derived from AMSET without the carriers' screening of phonons (r2SCAN's bands fitted to HSE06's, with spin-orbit coupling), and from the phonons' Boltzmann equation (r2SCAN+U+rVV10) run on monoclinic Ni3Hg2O8 (C2/m, no. 12), temperature: 600, bands: hse06, carriers: holes, doping: 19 finished: peak p-type ZT at 600 K with the lattice thermal conductivity scaled from 300 K = 0.14
r2SCAN+rVV10 run on LiAlSe2 (P-4m2) finished: magnetization M = 0.00 Bohr magnetons per atom
r²SCAN run on monoclinic Nb4Ti4Ba4KRb3O24 (Cm, no. 8) finished: magnetization M = 0.00 Bohr magnetons per atom
r²SCAN run on LiTa3O8 (C2/c), (110) surface finished: surface energy σ = 1.01 J m⁻²
r²SCAN run on trigonal TiHf5Ba2Ra4O18 (P-3m1, no. 164) (remark: without LO-TO splitting) finished: maximum zone-center phonon frequency (no LO-TO splitting) = 786 cm-1
r²SCAN run on rhombohedral TiMgF6 (R-3, no. 148) finished: D_calc = 2.92 g/cm3, E_compound − E_competing phases = -63 meV per atom, cohesion energy = 5.22 eV per atom
r2SCANh run on monoclinic Zn3Si2P4Te (C2, no. 5) finished: clamped-ion dielectric permittivity ε(∞) = 9.09, min. optical phonon freq. (Γ point) = 67 cm-1, highest optical phonon frequency for q → 0 including the nonanalytic term = 504 cm-1
r2SCAN, from the optical spectrum run on Nd14Bi6O15 (Immm) finished: Drude plasma frequency = 2.70 eV
r2SCAN+rVV10 run on monoclinic Ge2As2Te5 (Cm, no. 8) finished: magnetization M = 0.00 Bohr magnetons per atom
r²SCAN run on 6H-RuBaO3(0001) slab finished: surface energy σ = 1.26 J m⁻²
r²SCAN run on orthorhombic MgGeN2 (Pna2_1, no. 33) finished: largest eigenvalue of κ_lat (r2SCAN, phonon BTE, T = 300 K) = 67.57 W/(m K)
r²SCAN run on delafossite LaCuO2 (R-3m) finished: high-frequency dielectric constant ε_∞ (r2SCAN) = 4.57
Meep, on r2SCAN with the gap of HSE06 run on orthorhombic TiCdN2 (Pna2_1, no. 33) finished: wire grid polarizer contrast ratio at 248 nm = 46.4 dB, 248 nm transmittance as a wire-grid polarizer = 39 %
r2SCANh run on trigonal WMg3Ca2C4 (P-3m1, no. 164) finished: calculated electronic band gap = 1.11 eV
r²SCAN run on cubic Al4SiC2 (Fd-3m, no. 227) finished: ΔE_f = -0.07 eV per atom
strained cells' levels (r2SCAN, without spin-orbit coupling) run on MgCdTe4 (R-3), temperature: 900, bands: hse06, carriers: electrons, doping: 19 finished: CBM deformation potential E_def = 1.3 eV
HSE06 run on orthorhombic Ra2SiO4 (Pnma, no. 62), temperature: 300 finished: κ_L along c at room temperature (HSE06, phonon BTE) = 0.71 W/(m K)
r²SCAN run on monoclinic Se8S (C2, no. 5) finished: volume per atom = 29.1 Å³/atom
r²SCAN run on Sc2SiBSe (P-6m2) finished: shear modulus μ = 91 GPa, Young's modulus = 219 GPa
r²SCAN run on Sr2MgTeO6 (C2/m), (11-2) surface finished: surface energy σ = 1.36 J m⁻²
r2SCAN+rVV10 run on orthorhombic Co2NiCaO6 (Pnma, no. 62) finished: D_calc = 5.46 g/cm3, E_compound − E_competing phases = 38 meV per atom, cohesion energy = 5.12 eV per atom
r2SCAN+rVV10 run on orthorhombic ordered Hg0.5Cd0.5Sb (P2_12_12_1, no. 19) finished: shear modulus μ = 19 GPa, Young's modulus = 51 GPa
r²SCAN run on tetragonal ZnPt2Ba2 (I4/mmm, no. 139) finished: D_calc = 8.35 g/cm3, E_compound − E_competing phases = 157 meV per atom, cohesion energy = 4.02 eV per atom, total DOS at the Fermi energy = 0.38 per eV per atom
phonons alone in r2SCAN, at 300 K run on rhombohedral Ru3FeSi4 (R-3m, no. 166) finished: electron mean free path λ at room temperature (r2SCAN) = 45.4 nm
LDA run on hexagonal BiPb3InHg(10-11) slab (P-6, no. 174) finished: surface energy σ = 0.48 J m⁻²
HSE06 run on triclinic Pb2Se11 (P1, no. 1) finished: calculated electronic band gap = 1.51 eV
revTPSS run on orthorhombic Co2VZr2 (Immm, no. 71) finished: ΔE_f = -0.27 eV per atom
r²SCAN run on orthorhombic Cr4C3N(110) slab (Fmm2, no. 42), NSP calculation finished: vacuum work function = 4.17 eV
r²SCAN run on YZr2N3 (P4/nmm) finished: volume per atom = 12.9 Å³/atom
r2SCAN+rVV10 run on tetragonal ZnCd2Te3 (P4_2/mmc, no. 131) finished: magnetization M = 0.00 Bohr magnetons per atom
r²SCAN run on rhombohedral Hf3ON3Cl (R-3m, no. 166) finished: D_calc = 9.36 g/cm3, E_compound − E_competing phases = 106 meV per atom, cohesion energy = 6.94 eV per atom
r2SCAN+rVV10 run on cubic Cs4Si4Te3Se7(111) slab (P2_13, no. 198) finished: surface energy σ = 0.18 J m⁻²